LDA predicts that B4P3As (space group R3m) has a lowest optical phonon at the zone centre (negative if imaginary) of 140.6 cm⁻¹. LDA gives SiC (space group P3m1) (-1% uniaxial strain along [1-100]) a hole mass (harmonic mean over directions) of 0.658 m_e, an energy relative to the unstrained cell of 1.559 meV/atom and a uniaxial stress, positive in tension of -4.833 GPa. Experimentally, unstrained SiC (6H, P63mc) has a hole mass of 1 m_e. HISS predicts that Al4Nb2Nd (space group #139) has a theoretical band gap of 0.0 eV. LDA gives Pb3SSe2 (space group P-3m1) (+1.5% biaxial strain in the (0001) plane) a volume of 27 Å³/atom. rVV10 gives C12H12N2Po2 (space group #2) a volume of 12 Å³/atom. LDA gives Bi4Pt4Ti3 (space group #121) (remark: doubtful: it includes the strain energy of another functional's geometry) an energy of formation of -0.4 eV/atom. PET-OMat-S (machine-learned potential) gives AlFe6Ge (space group #123) (remark: without LO-TO splitting) a top optical phonon of 340 cm-1. LDA predicts that Mo4Se10Ta (space group #1) has a density of states within about 0.4 eV of the Fermi level of 0.355 states/eV per atom.